| compound | space group | system | functional | remark | result |
|---|---|---|---|---|---|
| Ti3Si | I-42m | double counting: fixed, bands: pbesol, kelvin: 600 | PBEsol+DMFT at 600 K with a fixed double counting, paramagnetic | - | paramagnetic DMFT band gap 0.0 eV; mass renormalisation factor within DMFT 1.23; Sommerfeld parameter γ per f.u. in dynamical mean-field theory (DMFT) 15.6 mJ/(mol K²); maximum persistent local moment μ_loc (one Cartesian component, paramagnetic DMFT) 0.24 Bohr magnetons; largest single-axis instantaneous local moment from dynamical mean-field theory 1.67 Bohr magnetons |
| Hf5B2 | C2/m | - | r2SCAN | - | ΔHf -0.44 eV/atom |
| Sc3LaSi3 | P63/mmc | - | r2SCAN | - | average volume per atom 21.8 Å³ per atom |
| VNi3O5 | P-1 | - | r2SCAN+U | - | ρ_calc 5.68 g/cm³; signed distance to the hull of all other phases (positive above) 34 meV atom⁻¹ |
| MnNiCs2O4 | P2 | - | r2SCAN+U | - | K0 57 GPa |
| PtAg4Se3 | P21/c | - | r2SCAN+rVV10 | - | average volume per atom 20.1 Å³ per atom |
| ScNiSe | P4/nmm | - | r2SCAN+rVV10 | - | ρ_calc 5.62 g/cm³; cohesive energy 5.00 eV/atom |
| Ta2ZrN2 | R-3m | - | PBEsol | - | calculated energy gap 0.00 eV |
| ArYF3 | P21 | no spin | r2SCAN+rVV10 | - | ρ_calc 3.23 g/cm³; cohesive energy 4.85 eV/atom |
| Mn2Rb7I11 | R3 | - | r2SCAN+U+rVV10 | - | ρ_calc 3.78 g/cm³; signed distance to the hull of all other phases (positive above) 33 meV atom⁻¹ |
| CoBiYS5 | Cmme | - | r2SCAN+rVV10 | - | ΔHf -0.77 eV/atom |
| Ti5B8N | R-3m | - | r2SCAN | - | ρ_calc 4.65 g/cm³; signed distance to the hull of all other phases (positive above) 31 meV atom⁻¹; cohesive energy 6.75 eV/atom; DOS(EF) 0.29 per eV per atom |
| BeBaB4O8 | P21 | - | r2SCAN | - | net spin moment 0.00 Bohr magnetons per atom |
| Co4Nb5Ge | P1 | - | r2SCAN | - | ρ_calc 8.73 g/cm³; signed distance to the hull of all other phases (positive above) 116 meV atom⁻¹; cohesive energy 5.62 eV/atom; DOS(EF) 0.61 per eV per atom |
| AlBi2O5 | P1 | - | r2SCAN+rVV10 | - | ΔHf -1.88 eV/atom |
| TiCaP2O6 | P21 | - | r2SCAN+U | the magnetic order is undecided | maximum atomic magnetic moment μ_max 0.75 Bohr magnetons; saturation magnetization 0.05 T; E(lowest non-FM order) − E(FM) -2 meV per magnetic atom |
| NbCuO4 | Imma | - | r2SCAN | - | average volume per atom 13.1 Å³ per atom |
| Ni2FeY2 | Cmce | - | r2SCAN | - | net spin moment 0.00 Bohr magnetons per atom |
| Au5RbCs4 | I4/m | - | r2SCAN | - | net spin moment 0.00 Bohr magnetons per atom |
| Mo6CoTe6 | C2/m | - | r2SCAN+rVV10 | - | ρ_calc 7.39 g/cm³; signed distance to the hull of all other phases (positive above) 35 meV atom⁻¹; cohesive energy 4.51 eV/atom; DOS(EF) 0.35 per eV per atom |
| ScNi4Al3 | R-3m | - | r2SCAN+DMFT at 600 K with a fixed double counting | - | magnetic-ion character at the poorer band edge in DMFT, set to 0 if gapless or if a wide band determines the gap 0.00 % |
| GaInNi2O5 | Pbam | - | r2SCAN+U | - | net spin moment 0.00 Bohr magnetons per atom |
| VHf2N4 | Pnma | - | r2SCAN | - | average volume per atom 10.9 Å³ per atom |
| PdCo2Te2 | I4/mmm | - | r2SCAN | - | ρ_calc 8.55 g/cm³; signed distance to the hull of all other phases (positive above) 402 meV atom⁻¹; cohesive energy 3.42 eV/atom; DOS(EF) 0.60 per eV per atom |